DFT results

Calculations on a (110)-oriented surface of Ag5ZrSc4 (P4/mmm, #123) (film thickness 7.1 Å) with PET-OMat-S (machine-learned potential) yield a surface energy γ of 1.06 J m⁻².
With hybrid DFT (HSE06), we obtain for Ti6N2O (P-31m, #162) an electronic density of states near the Fermi level (within about 0.4 eV) of 0.447 states/eV per atom.
Calculations on the (010) surface of Mg2Cd2HgS5 (Cm) (4.1 Å film) with DFT (r2SCAN) yield a theoretical electronic band gap of 2.78 eV.
With DFT-PBEsol, we obtain for a (100)-oriented surface of GaIn2Te3 (C2/m, #12) (film thickness 19.2 Å) a work function of 4.37 eV.
With DFT-PBEsol, we obtain for wurtzite-derived Zn2SbN3 (Cmc21) a K_0 of 146 GPa.
With DFT (r2SCAN), we obtain for MnReIr8 (P4/m) a total magnetic moment per atom of 0.34 μB/atom.
With mBEEF, we obtain for W4V3C2N5 (P3m1, #156) an electronic density of states near the Fermi level (within about 0.4 eV) of 0.303 states/eV per atom.
Calculations on Ba3SrCu4O6 (P1) with hybrid DFT (HSE06) yield an average nearest-neighbor distance around Sr (CN = 3) of 2.450 Å.